| formula | symmetry | system | functional | result |
|---|---|---|---|---|
| Y2PtTe2 | P-3m1, #164 | - | r²SCAN+rVV10 | crystallographic density D_x 6.63 g/cc; energy above the lowest-energy combination of other phases 371 meV atom⁻¹; cohesive energy (E_coh) 5.13 eV/atom |
| CaLaAlO4 | Pnma, #62 | - | HSE | computed band gap 5.31 eV |
| Na2Mn3O7 | P-1, #2 | - | r²SCAN+U | modulus of rigidity 33 GPa; tensile modulus 89 GPa |
| BaLa3Ga4 | Pmm2 | - | r²SCAN+rVV10 | crystallographic density D_x 5.90 g/cc; energy above the lowest-energy combination of other phases 54 meV atom⁻¹; cohesive energy (E_coh) 3.98 eV/atom; total density of states (TDOS) at E_F 0.75 per eV per atom |
| TlLa8Ga15O36 | Pm | - | r²SCANh | computed E_g^dir 3.83 eV; computed band gap including spin-orbit coupling 3.84 eV; crystallographic density D_x 6.06 g/cc; energy above the lowest-energy combination of other phases 97 meV atom⁻¹ |
| Ba16CrV7F48 | P-1, #2 | - | r²SCAN+U | formation energy from the elements -3.75 eV/atom |
| Ni2PtGa3 | P6/mmm, #191 | (10-10) surface, no spin | r²SCAN | electron work function 4.27 eV |
| LaPtGe | I41md, #109 | - | GGA-PBEsol | crystallographic density D_x 10.04 g/cc; total density of states (TDOS) at E_F 0.61 per eV per atom |
| Cu2SiTe2Se | Cmc21, #36 | - | r²SCAN+rVV10 | magnetic moment 0.00 μB per atom |
| In5O5(OH)Cl4 | P21/m, #11 | - | optB86b-vdW | crystallographic density D_x 4.63 g/cc; energy above the lowest-energy combination of other phases 32 meV atom⁻¹ |
| Lu5Co6Ni5 | Imm2, #44 | neutral vacant Ni site, Ni-rich | r²SCAN | formation energy 0.13 eV |
| RbHfAsS | P4/nmm, #129 | - | HSE | computed E_g^dir 0.66 eV; computed band gap including spin-orbit coupling 0.37 eV |